Calculated properties

| crystal | symmetry | case | functional | reflectance at 589 nm [%] | refractive index at 589 nm | extinction coefficient at 589 nm | refractive index at 193 nm | extinction coefficient at 193 nm |
|---|---|---|---|---|---|---|---|---|
| Rb3RuH6 | Fm-3m | at 3 GPa | r2SCAN meta-GGA | 9.506 | 1.889 | 0.055 | 1.706 | 1.316 |
| PrRhNiSnSb | P4/nmm, tetragonal | - | GGA-PBEsol | 49.57 | 2.734 | 2.783 | 1.712 | 2.185 |